the CGaTi$_2$ MAX phase(20$\bar{2}$1) surface was studied in r2SCAN, where its surface energy equals 2.13 J/m2. The (321) surface of GaSn9 (I-4) was studied in r2SCAN, where its surface energy equals 0.67 J/m2. the CLiO$_2$Ti$_2$(01$\bar{1}$3) surface (P$\bar{3}$m1) was studied in r2SCAN, where its surface energy equals 1.24 J/m2. the KN$_2$Ta(114) surface (I$\bar{4}$2d) was studied in r2SCAN (remark: may be polar), where its surface energy equals 1.65 J/m2. the B$_6$Nb$_5$Ni$_2$Re(001) surface (Amm2) (non-spin-polarized) was studied in r2SCAN, where its surface energy equals 3.23 J/m2. Within r2SCAN, the Ba$_3$Bi$_3$O$_{12}$Ta(10$\bar{1}$0) surface (R$\bar{3}$m) is found to have a surface energy of 0.65 J/m2. Within r²SCAN+rVV10, the InO$_6$Sb$_3$(112) surface (I$\bar{4}$2m) is found to have a surface energy of 0.63 J/m2. Within r2SCAN, the BNi$_4$Si(10$\bar{1}$1) surface (P$\bar{6}$) (non-spin-polarized) is found to have a surface energy of 2.14 J/m2. Within r2SCAN, the (0001) surface of OsPt7BeSi3 (R3m) is found to have a surface energy of 1.85 J/m2. The (01-12) surface of Rb3Mo2N5 (R-3c) was studied in r2SCAN, where its surface energy equals 0.66 J/m2. Within r²SCAN+rVV10, the Be$_4$CdTe$_5$(101) surface (P$\bar{4}$m2) is found to have a surface energy of 0.58 J/m2. the C$_4$ScTi$_3$(221) surface (Pm$\bar{3}$m) was studied in r2SCAN, where its surface energy equals 2.15 J/m2. the AlCu$_2$LiS$_4$(121) surface (I$\bar{4}$) was studied in r2SCAN, where its surface energy equals 0.51 J/m2. Within r²SCAN+rVV10, the RaTe(210) surface (Fm$\bar{3}$m) is found to have a surface energy of 0.52 J/m2. the Tl₅SrTiVS₈ (1 1 0) surface (P2) (another termination) was studied in r²SCAN+rVV10, where its surface energy equals 0.32 J/m2. Within r2SCAN, the GeO$_4$Pt(010) surface (Cmmm) is found to have a surface energy of 1.34 J/m2. Within r2SCAN, the (3-2-12) surface of CoAlSi6 (R-3) (no spin) is found to have a surface energy of 1.30 J/m2. the FeNb$_2$OsSb$_2$(100) surface (P$\bar{4}$m2) (non-spin-polarized) was studied in r2SCAN (remark: may be polar), where its surface energy equals 2.08 J/m2. Within r2SCAN, the GeP$_2$Zn(320) surface (Pna2$_1$) (remark: may be polar) is found to have a surface energy of 0.85 J/m2. Within r2SCAN, the ordered PtSe$_{0.25}$S$_{0.75}$(100) surface (P2) is found to have a surface energy of 1.23 J/m2. the MoTi$_3$(103) surface (Immm) was studied in r2SCAN, where its surface energy equals 2.13 J/m2. the H$_2$LuO$_2$Sc(201) surface (P$\bar{4}$m2) was studied in r2SCAN, where its surface energy equals 1.07 J/m2. Within r2SCAN, the C$_2$GaTi$_3$(10$\bar{1}$0) surface (P6$_3$/mmc) is found to have a surface energy of 2.10 J/m2. Within r²SCAN+rVV10, the As$_2$Ba$_2$BiIn$_2$Pt(10$\bar{1}$0) surface (P3m1) is found to have a surface energy of 0.75 J/m2. the Ni$_4$Pt(231) surface (I4/m) was studied in r2SCAN, where its surface energy equals 2.20 J/m2. the NaO$_4$PtRh(101) surface (Imma) was studied in r2SCAN, where its surface energy equals 1.52 J/m2. Within r²SCAN+rVV10, the Cs$_4$SSe$_3$Te$_2$(211) surface (Pm) is found to have a surface energy of 0.29 J/m2. the InSn(100) surface (P4/mmm) was studied in r²SCAN+rVV10, where its surface energy equals 0.53 J/m2. Within r²SCAN+rVV10, the Cl$_6$GeTi(01$\bar{1}$2) surface (R3) is found to have a surface energy of 0.20 J/m2. Within r2SCAN, the Co$_2$HfSb$_2$Zr(210) surface (P$\bar{4}$m2) (non-spin-polarized) (remark: may be polar) is found to have a surface energy of 2.12 J/m2. the Al$_3$B$_5$(0001) surface (R$\bar{3}$m) was studied in r2SCAN, where its surface energy equals 0.95 J/m2. Within r2SCAN, the BiSb$_3$Zn$_2$(110) surface (P2$_1$/c) is found to have a surface energy of 0.29 J/m2.